According to PBEsol, TaLaPb2O6 (C2/m, monoclinic) has a cell volume per atom of 15.3 Å^3/atom.

According to rVV10, C6H12Se2 (P-1, triclinic) (at 1.5 GPa) has a cell volume per atom of 9.3 Å^3/atom.